Simulation summary

Formula  Symmetry  Case  Method  Remark  Result
B1 MgO  -  Re_Mg center  DD-RSH-CAM  spin-orbit coupling matters here, and is left out; less sure for a partly filled d or f shell; the carriers may be the host's own; a charge may not be stable; the host's gap may be too wide  (4+/3+) CTL above the VBM 1.30 eV; (4+/3+) CTL below the CBM 7.23 eV
theta-Al2O3  -  V_Al center, lowest-energy configuration for each charge state  r²SCAN  not checked against measurements  (−/2−) CTL above the VBM 1.12 eV; pressure coefficient of ε(-1/-2) − E_V 7 meV/GPa; pressure coefficient of the (-1/-2) transition level relative to the conduction band, as depth below the CBM 38 meV/GPa
ferroelectric LiNbO3  -  W_Li center  G₀W₀@r2SCAN + r2SCAN relaxation energies  spin-orbit coupling matters here, and is left out; less sure for a partly filled d or f shell; a charge may not be stable; the host's gap is unsure; not converged with the cell's size; not checked against measurements  (4+/3+) CTL above the VBM 3.64 eV; (3+/2+) CTL above the VBM 3.88 eV; (2+/+) CTL above the VBM 3.89 eV
rutile SnO2  P42/mnm  Rh on Sn's site  r2SCAN with HSE06 band edges  less sure for a partly filled d or f shell; the host's gap may be too narrow  (+/0) CTL above the VBM 1.42 eV; (+/0) CTL below the CBM 1.43 eV; (0/−) CTL above the VBM 2.56 eV; (0/−) CTL below the CBM 0.30 eV
In4AsP3  P-43m  interstitial C, an ordered alloy  r2SCAN+rVV10 with HSE06 band edges  a charge may not be stable; a lower state may be missing  (2+/+) CTL above the VBM 0.14 eV; (2+/+) CTL below the CBM 1.00 eV
zinc-blende SiGe  -  W_i center, ordered-alloy cell, N↑ − N↓ equivalent to 1 μB with defect charge +1 and 0 μB with defect charge 0  DD-r2SCAN  -  (+/0) CTL above the VBM 0.27 eV; (+/0) CTL below the CBM 0.83 eV
O substitutional at the S site of freestanding single-layer 1T-PtS2  -  -  dielectric-dependent range-separated hybrid r2SCAN  the defect holds the carrier little better than the perfect sheet does; such values missed their lab check  (0/−) CTL above the VBM 2.98 eV; (0/−) CTL below the CBM 0.18 eV; ε(0/-1) − E_vac -4.28 eV
Ca interstitial in amorphous SiBCN with an H content of 8%  -  averaged over the lowest-energy site in each cell  HSE06 on r2SCAN geometries  not checked against measurements; the glass is a bond-switching model; the guest binds to a flaw of the glass in some cells; a charge between them is left out, as it didn't stay on the guest  (2+/0) CTL above the VBM 0.95 eV
c-BN  -  V_B center, lowest-energy configuration for each charge state  r²SCAN  not checked against measurements  (−/2−) CTL above the VBM 2.35 eV; pressure coefficient of ε(-1/-2) − E_V 5 meV/GPa; pressure coefficient of the (-1/-2) transition level relative to the conduction band, as depth below the CBM -2 meV/GPa
Bi substitutional at the Sn site of freestanding single-layer 1T-SnS2  -  -  r2SCAN+rVV10  such values missed their lab check  (0/−) CTL above the VBM 1.08 eV; (0/−) CTL below the CBM 0.87 eV; ε(0/-1) − E_vac -6.03 eV
O substitutional at the Cl site of freestanding single-layer BiOCl  -  -  r2SCAN+rVV10 + spin-orbit coupling  such values missed their lab check  (0/−) CTL above the VBM 0.62 eV; (0/−) CTL below the CBM 2.23 eV; ε(0/-1) − E_vac -7.12 eV
monoclinic B4C  No. 8  Cl_i center  G₀W₀@r2SCAN + r2SCAN relaxation energies  a lower state may be missing; the host's gap may be too narrow; not converged with the cell's size; not checked against measurements  (2−/3−) CTL above the VBM 3.14 eV